DFT results

Formula & Symmetry & Method & Net magnetic moment [μB per atom] \\
\hline
Mg2IrPt & Fm-3m & PBEsol & 0.00 \\